{"compound": "initially bare wurtzite ZnO(10-10) with 1.5 O per 100 Å² each replaced by 2 Cl", "system": "simulation cell with a 1.34 nm² cross-section parallel to the surface", "method": "r²SCAN+rVV10", "remark": "from a provisional projection", "mean Cl-Zn ICOHP (added Cl bonded to 2 Zn) [eV]": -1.74, "mean Cl-Zn bond order ICOBI (added Cl bonded to 2 Zn)": 0.28}